Calculated properties

* Bi3Sn2Ag [Cc, no. 9]: PBEsol avg. NN distance at the Bi site (4 neighbors) 2.884 Å